{"formula": "ordered Ge1.5Si1.5N4", "sg": "Pm", "case": "neutral Si monovacancy (V_Si) (site 2 of 3), 28 atoms per supercell, pure elements as reference", "xc": "PET-OMat-S+D3(BJ) (machine-learned potential)", "ΔE_f [eV]": 11.2}
{"formula": "ordered In0.5Ga0.5N", "sg": "P3m1", "case": "neutral Ga monovacancy (V_Ga) (site 1 of 3), 36 atoms per supercell, pure elements as reference", "xc": "DFT (PBEsol)", "ΔE_f [eV]": 7.2}